According to ωB97M(2) with measured sublimation enthalpies, the reaction Mo(PF3)6(g) + 9 CH3OH(g) → Mo(s) + 9 CO(g) + 6 PH3(g) + 18 HF(g) (remark: the same calculation in ωB97M-V missed its lab check) has a reaction enthalpy at 298 K of 20.32 eV.